Formula  Symmetry  Case  Functional  Remark  r_min(Ga–C), charge state q = 0 [angstrom]  off-center displacement of Ga (charge state 0) [angstrom]
3C-SiC  F-43m  Ga on Si's site  r2SCAN  this charge state isn't settled  1.94  0.17